DFT results

hexagonal Hf9Cr4P (#194)
functional: PBE
lattice constant a: 8.473 Å
cell parameter along the c axis: 8.310 Å